We ran r²SCAN+rVV10 on Re(NH3)2O(OH)2·2H2O in P-1 (remark: the magnetic order is undecided) and found that its largest atomic moment is 1.08 μB, its magnetisation is 0.07 T and its lead of parallel spins over the best other order is 1 meV per magnetic atom. When Fe1 O4 Os1 in Cmmm is calculated with r2SCAN meta-GGA, the largest atomic moment is 3.71 μB, the magnetisation is 0.44 T and the lead of parallel spins over the best other order is 32 meV per magnetic atom. We ran r2SCAN meta-GGA on Al1 In1 Mn1 O6 Sc1 in P31m (remark: the magnetic order is undecided) and found that its largest atomic moment is 3.12 μB, its magnetisation is 0.14 T and its lead of parallel spins over the best other order is -117 meV per magnetic atom. We ran r²SCAN+U on Cr1 O4 Ti1 in I4̄ and found that its largest atomic moment is 1.77 μB, its magnetisation is 0.39 T and its lead of parallel spins over the best other order is 13 meV per magnetic atom. When Fe8O9(OH)6 in C2 is calculated with r²SCAN+U+rVV10, the largest atomic moment is 3.97 μB. When Fe6 La12 Sb1 in Im3̄ is calculated with r2SCAN meta-GGA (remark: the magnetic order is undecided), the largest atomic moment is 2.32 μB, the magnetisation is 0.00 T, the size of the spin polarisation at Fermi level is 0.00 % and the lead of parallel spins over the best other order is -19 meV per magnetic atom. When Fe₉(OH)₂₇·5H₂O in P1 is calculated with r²SCAN+U+rVV10, the largest atomic moment is 4.03 μB, the magnetisation is 0.09 T and the lead of parallel spins over the best other order is -116 meV per magnetic atom. When Ca1 Cu4 O3 in Pc is calculated with r2SCAN meta-GGA, the largest atomic moment is 0.58 μB, the magnetisation is 0.00 T, the size of the spin polarisation at Fermi level is 0.00 % and the lead of parallel spins over the best other order is -72 meV per magnetic atom. We ran r2SCAN meta-GGA on Mn1 Pd7 in Fm3̄m and found that its largest atomic moment is 4.27 μB, its magnetisation is 0.63 T and its size of the spin polarisation at Fermi level is 56 %. When Ni1 O6 Si1 Y2 in Pca2₁ is calculated with r²SCAN+U, the largest atomic moment is 1.65 μB, the magnetisation is 0.00 T and the lead of parallel spins over the best other order is -10 meV per magnetic atom. When Ge4 Mn3 Sr2 Zn1 in P4̄m2 is calculated with r2SCAN meta-GGA, the largest atomic moment is 3.83 μB, the magnetisation is 0.23 T, the size of the spin polarisation at Fermi level is 57 % and the lead of parallel spins over the best other order is -101 meV per magnetic atom. When Ge1 Sc3 in Pnma is calculated with r2SCAN meta-GGA, the largest atomic moment is 0.35 μB, the magnetisation is 0.00 T, the size of the spin polarisation at Fermi level is 0.00 % and the lead of parallel spins over the best other order is -4 meV per magnetic atom. We ran r2SCAN meta-GGA on GaPa4Se3 in Pm-3m and found that its largest atomic moment is 0.71 μB, its magnetisation is 0.09 T, its size of the spin polarisation at Fermi level is 70 % and its lead of parallel spins over the best other order is 25 meV per magnetic atom. When Cu1 O20 V8 in C2 is calculated with r2SCAN meta-GGA (remark: the magnetic order is undecided), the largest atomic moment is 0.25 μB, the magnetisation is 0.03 T, the size of the spin polarisation at Fermi level is 80 % and the lead of parallel spins over the best other order is -1 meV per magnetic atom. When Mg1 O4 Ti3 in Cm is calculated with r²SCAN+U (remark: the magnetic order is undecided), the largest atomic moment is 0.86 μB, the magnetisation is 0.05 T and the size of the spin polarisation at Fermi level is 33 %. When Ba3 Cu2 O5 in P222₁ is calculated with r2SCAN meta-GGA, the largest atomic moment is 0.58 μB, the magnetisation is 0.00 T and the lead of parallel spins over the best other order is -2 meV per magnetic atom.